Calculated properties

* Zn<sub>2</sub>MnF<sub>6</sub> [R3]: r2SCAN+U mean Bader basin volume (Zn) 8.8 Å³, mean Bader basin volume (Mn) 10.2 Å³, mean Bader basin volume (F) 14.5 Å³
* ScNi<sub>2</sub>IrB [P4/mmm]: r²SCAN interband ε2 (0.5 eV) 43, interband ε2 (0.75 eV) 24, interband ε2 (1 eV) 19, interband ε2 (1.25 eV) 23, interband ε2 (1.5 eV) 18, interband ε2 (2 eV) 23
* ZrNi<sub>2</sub>Pt [P4/mmm]: r²SCAN mean Bader charge (Zr) 1.74 e, mean Bader charge (Ni) -0.28 e, mean Bader charge (Pt) -1.18 e
* ZrFe<sub>4</sub>Ge<sub>2</sub> [Pnnm]: r²SCAN bulk modulus 146 GPa
* BaLaNiSe<sub>3</sub> [Cmcm]: r²SCAN (remark: With all its spins parallel, the crystal lies 43 meV per spin above this order in r2SCAN+rVV10, which is far more than in the model. So its spins don't follow the model, and none of these values can be relied on) mean spins with what they induce (Ni) 0.99 μB
* RaSrBiAt [R3m]: HSE06 calculated band gap 1.19 eV
* C<sub>14</sub>H<sub>11</sub>NO<sub>4</sub>S [P-1]: r2SCAN+rVV10 mean Bader basin volume (C) 10.2 Å³, mean Bader basin volume (H) 6.5 Å³, mean Bader basin volume (O) 16.9 Å³, mean Bader basin volume (N) 16.9 Å³, mean Bader basin volume (S) 5.9 Å³
* BiMgInCl<sub>6</sub> [P-31c]: r2SCAN+rVV10 shifted to the HSE06 gap refractive index at long wavelengths 1.96, electronic permittivity 3.85, refractive index at 589 nm 2.04, birefringence at long wavelengths 0.023, birefringence at 589 nm 0.022, Abbe number 16
* CaFe<sub>4</sub>Si<sub>6</sub> [I-42m]: r2SCAN shifted to the HSE06 gap calculated onset above band gap 0.07 eV, onset of direct absorption at 10 per μm 0.61 eV, direct absorption at 589 nm 42 per μm, efficiency of an ideal solar cell 0.5 μm thick by direct absorption 1.5 %
* sodium lithium manganese hydride NaLi2MnH6 [R3, #146]: r²SCAN other spins edge below the valence band top 1.29 eV, other spins edge above the conduction band bottom 0.42 eV
* C<sub>8</sub>H<sub>12</sub>MnN<sub>10</sub>O<sub>2</sub> [Cc]: HSE06 calculated least direct gap 4.46 eV
* Ni<sub>15</sub>O<sub>16</sub> [R-3m]: r2SCAN+U energy of formation -1.11 eV/atom
* TiCoCuSn [F-43m]: r²SCAN nearest neighbours (Co–Sn) 2.65 Å, nearest neighbours (Ti–Co) 2.65 Å, nearest neighbours (Ti–Cu) 2.65 Å
* ZrZn3 [P63/mmc]: r²SCAN interband ε2 (3 eV) 16, interband ε2 (5 eV) 12
* copper cobalt aluminum oxide CuCoAlO4 [P4122, #91]: r2SCAN+U (remark: One compound that might be among its lowest competing phases, Cu5Co19O32 (structure by analogy, space group R3m, with 56 atoms in its primitive cell), went uncalculated, so the energy above the hull may be too low) energy above hull 52 meV/atom
* Na6BeS4 [P63mc]: HSE06 calculated band gap 3.47 eV